Calculated properties

r2SCAN+U and HSE06 predicts that WO(PO4) (Pna21, no. 33) has an electronic part of the relative permittivity (εel) of 4.29, a phonon contribution to the static permittivity of 7.35, an index of refraction (n) of 2.07, a birefringence of 0.375, an electronic zero-frequency reflectivity R(0) of 0.122 and a high-frequency polarizability α∞ of 12.2 Å³ per formula unit.